First-principles data

Within HSE06+D3, orthorhombic Al₂Te₅ (space group #36) (+2% (001) biaxial strain, out-of-plane dimension fixed) is found to have a mean distance to the nearest neighbour of 2.658 Å, a shortest distance from Te to its first shell of neighbours of 2.566 Å and a longest distance from Te to its first shell of neighbours of 3.013 Å.